First-principles data

Calculations on tetragonal Rb2TeBr4 (I4/mmm) with DD-PBE0 yield a calculated bandgap energy of 4.08 eV.

Calculations on orthorhombic KNbO3 (Amm2) (biaxial ε∥ = +2.4%, (001) plane) with revTPSS yield a strain energy per atom of 13.61 meV atom⁻¹ and an average in-plane stress (tensile positive) of 7.088 GPa.

Calculations on trigonal W3TiC2Si2 (P3m1) with r2SCAN yield a room-temperature resistivity of 76.3 uOhm cm.

With MACE-MPA-0 (machine-learned potential), we obtain for NiAs-type BeTe a total energy per atom referenced to the zinc-blende (B3) structure of 473.6 meV atom⁻¹.

With SevenNet-l3i5 (machine-learned potential), we obtain for LaRh2Si2N (I4/mmm) (remark: without LO-TO splitting) an ω_max(Γ) of 762 1/cm.

With OFR2, we obtain for monoclinic ordered In0.2Al0.8Sb (Cm) (remark: doubtful) an electron effective mass m* of 0.24 mₑ.

Calculations on Sr2Lu2AgAuS6 (Amm2) with HSE06 yield a harmonic mean of the directional hole effective masses of 0.596 mₑ, a highest Γ-point phonon frequency of the simulation cell of 313.5 1/cm and a ΔE_mix vs. Cmcm SrLuAuS3 and Cmcm SrLuAgS3 of -0.681 meV atom⁻¹.

Calculations on rhombohedral MgY2HfO6 (R-3) with PBEsol (remark: without LO-TO splitting) yield an ω_max(Γ) of 682 1/cm.

With r2SCAN, we obtain for monoclinic Li3TaSe3S (Cm) a lowest zone-center optical phonon frequency (negative if imaginary) of 62.82 1/cm.

With r2SCAN+rVV10, we obtain for SrCdAsI (R-3m) an electron effective mass m* of 0.15 mₑ.

Calculations on monoclinic RbTlCuAuI4 (C2) with rev-vdW-DF2 yield an electron effective mass m* of 1.42 mₑ.

With HSE06, we obtain for ScAgPdIn (I-4m2) (on the lattice of ScIrPdIn) a lowest zone-center optical phonon frequency (negative if imaginary) of 113.0 1/cm.